tetragonal Cu₂O₄Pb in #88 | r2SCAN | current spin polarization along the optimal direction 0.0 % | max. AM spin splitting 0.00 eV | average AM spin splitting 0.000 eV | energy gain of the most stable altermagnetic configuration over the lowest non-altermagnetic one -7.5 meV per magnetic atom